DFT results

The (001) surface of Ca2SnO4 in Pbca was studied in r²SCAN, where its surface energy equals 0.97 J/m².
PZT 50/50(001) in #99 was studied in r²SCAN, where its surface energy equals 0.72 J/m².